First-principles data

Within r²SCAN, trigonal PtAgAsO6 [P-31c, #163] is found to have a plasma frequency of 0.84 eV, a rms Fermi velocity of 1.26 ×10⁵ m/s, a resistivity times mean free path of 95.0 ×10⁻¹⁶ Ω m², a lowest plasma frequency of 0.68 eV, a highest plasma frequency of 0.91 eV and a resistivity times mean free path along best axis of 82.8 ×10⁻¹⁶ Ω m².
monoclinic Al2Ag4Sc3 [C2/m, #12] was studied in r²SCAN, where its field gradient Vzz (Al) equals 3.77 ×10²¹ V/m², its field gradient's asymmetry (Al) equals 0.15, its quadrupole coupling size (Al) equals 13.4 MHz and its highest NQR line (Al) equals 3.99 MHz.
Within r²SCAN, RbPtWO6 [Imma] is found to have a field gradient Vzz (Rb) of -0.54 ×10²¹ V/m², a field gradient's asymmetry (Rb) of 0.41, a quadrupole coupling size (Rb) of 1.74 MHz, a highest NQR line (Rb) of 0.893 MHz, a field gradient Vzz (W) of 16.4 ×10²¹ V/m² and a field gradient's asymmetry (W) of 0.65.
monoclinic GaPtMg3 [P21/c, #14] was studied in r²SCAN, where its plasma frequency equals 4.61 eV, its rms Fermi velocity equals 6.67 ×10⁵ m/s, its resistivity times mean free path equals 16.6 ×10⁻¹⁶ Ω m², its lowest plasma frequency equals 4.24 eV, its highest plasma frequency equals 4.96 eV and its resistivity times mean free path along best axis equals 14.6 ×10⁻¹⁶ Ω m².
Within r²SCAN, hexagonal CaAl9ZrO18B [P63/m, #176] is found to have an electron mass (in the ab plane) of 1.7 m_e and an electron mass (along c) of 0.67 m_e.
tetragonal In2ZrMg [I4/mmm, #139] was studied in r²SCAN, where its interband ε2 (0.5 eV) equals 27, its interband ε2 (0.75 eV) equals 25, its interband ε2 (1 eV) equals 30, its interband ε2 (1.25 eV) equals 27, its interband ε2 (1.5 eV) equals 22 and its interband ε2 (2 eV) equals 23.
Within r²SCAN, rhombohedral Ga2Zn15Mg2 [R-3m, #166] is found to have a colour CIELAB (L*) of 92, a colour CIELAB (a*) of -1, a colour CIELAB (b*) of -1 and a colour CIELAB (C*) of 1.
Within r²SCAN, tetragonal IrLaPN [P4/nmm, #129] is found to have a volume of 15.9 Å³ per atom.